Formula & Space group & Theory & Remark & Result \\
\hline
Mg2Pb2SSe3 & P3m1, #156 & MACE-MPA-0 (machine-learned potential) & without LO-TO splitting & ω_max(Γ) 319 cm⁻¹ \\
MgZn3Se4 (magnesium zinc selenide) & Cc, #9 & r²SCAN & - & calculated bandgap energy 2.16 eV \\
Sc2IrNi2Pt intermetallic & C2/c, #15 & HSE12s & - & density of states within about 0.4 eV of the Fermi energy 0.585 states/eV per atom \\
NaTaO2 (sodium tantalum oxide) & P63/mmc, #194 & vdW-DF-C09 & without LO-TO splitting & ω_max(Γ) 665 cm⁻¹ \\